Computed values

With r²SCAN, we obtain for Mo5Mn5Si6 (Amm2) a ħω_p of 1.88 eV, a square root of the mean-square Fermi velocity of 1.84 ×10⁵ m/s, a product of electrical resistivity ρ and carrier mean free path λ of 28.1 ×10⁻¹⁶ Ω m², a min. plasma freq. of 1.75 eV, a max. plasma freq. of 2.10 eV and a figure of merit ρλ along the optimal transport axis of 22.7 ×10⁻¹⁶ Ω m². Calculations on Nb6MoRu (Pm-3) with r²SCAN yield a ħω_p of 3.86 eV, a square root of the mean-square Fermi velocity of 3.37 ×10⁵ m/s and a product of electrical resistivity ρ and carrier mean free path λ of 11.8 ×10⁻¹⁶ Ω m².